DFT results

r2SCAN + T-matrix and Boltzmann transport run on 3C-SiC (F-43m), La on Si's site, charge -1, no free-carrier scattering (remark: this method missed its lab check on dopants that give free carriers; the defect's scattering is probably a little low; may not be converged in the phonon mesh) finished: threshold defect concentration (lowering the lattice thermal conductivity at 300 K by 10%) = 2.1e+18 cm⁻³, threshold defect concentration (lowering the lattice thermal conductivity at 300 K by 50%) = 3.9e+19 cm⁻³
PBEsol (partly with r2SCAN force constants) + T-matrix and Boltzmann transport run on BN (F-43m), copper incorporated on the boron sublattice, q = -2, without phonon-carrier scattering (remark: the same calculation in r2SCAN missed its lab check on dopants that give free carriers; the defect's scattering is probably a little low; from a small supercell, whose images affect the defect strongly) finished: threshold defect concentration (lowering the lattice thermal conductivity at 300 K by 10%) = 3.3e+18 cm⁻³, threshold defect concentration (lowering the lattice thermal conductivity at 300 K by 50%) = 5.7e+19 cm⁻³